DFT results

WMo2O6 [#136], double counting: following, bands: r2scan, kelvin: 600, wavelength: 633
functional: r²SCAN+DMFT at 600 K with no U on the anions
reflectance at a wavelength of 633 nm from dynamical mean-field theory: 29 %
absorption coefficient at a wavelength of 633 nm from dynamical mean-field theory: 28.4 per μm
photon energy at which an insulator's DMFT absorption coefficient reaches 5 μm⁻¹: 0.5 eV
α_sol (200 nm film, DMFT): 95 %